the gas-phase dissociation SnMe3(dmae)⁻ → SnMe3⁻ + dmae, dmae: 2-dimethylaminoethoxo by ωB97M-V//ωB97X-D3(BJ) (remark: not checked against measurements; the ion is at best metastable; a dipole-bound anion wouldn't show in this basis) -> ΔE_diss(0 K) 1.61 eV
the gas-phase dissociation Rh(iPr-amd)(CO)2⁺ → Rh(iPr-amd)(CO) + CO⁺, iPr-amd: N,N'-diisopropylacetamidinato by ωB97M-V//ωB97X-D3(BJ) (remark: not checked against measurements) -> ΔE_diss(0 K) 9.23 eV